Computed values

* underdense amorphous InGaZnO$_4$ of density 5.53 g/cm³, O atom (bonded to 1 In, 1 Ga and 2 Zn; 3.47 Å from the defect) at interstitial H (charge +1; as a hydroxyl; nearest metals Ga at 2.3 Å, Zn at 2.6 Å, Zn at 2.7 Å, Ga at 2.9 Å and In at 3.1 Å): LAK on r2SCAN geometries (remark: such values missed their lab check; a learned potential made the glass) ¹⁷O quadrupolar coupling constant C_Q 3.32 MHz